Simulation summary

## H-terminated Si(110) (one H per surface Si atom), recoil ejection of SiH from the surface, kick 25° from the outward normal at a random open azimuth to the group SiH as a whole, which has 3 Si-Si bonds to the surface and whose Si lies 1.22 Å below the highest atom, 1.25 nm² cell at 0 K
r2SCAN molecular dynamics results
remark: not checked against measurements
outward kinetic energy left to the SiH once it has escaped (estimated after a recoil of 11.61 eV): 0.72 eV

## clean Rh(111) surface, Zr atom (bonded to 4 Cl, and to 4 Rh of the surface) of intact adsorbed ZrCl4, coverage 1.01 per nm²
PBEsol ΔSCF on r2SCAN+rVV10 geometries results
remark: its lab check passed, but had no case like this; its calibration, in a metal, may not carry over; less sure for a transition metal in a compound
core-level Zr 3d5/2 binding energy (from the Fermi level, calibrated to one measured line): 180.11 eV

## tetragonal Hf₀.₅Zr₀.₅O₂:Ti (P42/nmc, Ti at 6.25% of cations), clamped to the polar phase's (111) plane at 0% biaxial strain, in its own lowest orientation, one quasi-random Hf15Zr15Ti2O64 cell
GGA-PBEsol results
remark: the same calculation in r2SCAN+rVV10 missed its lab check; the tetragonal cell is distorted, and is tetragonal only on average
mean static permittivity (at fixed strain): 61.2
static permittivity normal to the film (at fixed strain, with its fourfold axis at about 55° to the film's normal): 41.2
lowest principal static permittivity (at fixed strain): 19.9
middle principal static permittivity (at fixed strain): 48.1
highest principal static permittivity (at fixed strain): 115.5

## α-quartz SiO2 (P3221), interstitial Li, net spin 1 μB at charge 0 and 0 μB at charge -1
HISS results
remark: one charge is never the lowest (negative U); such values missed their lab check
relaxation energy (charge 0, from the geometry of charge -1): 2.31 eV
relaxation energy (charge -1, from the geometry of charge 0): 2.79 eV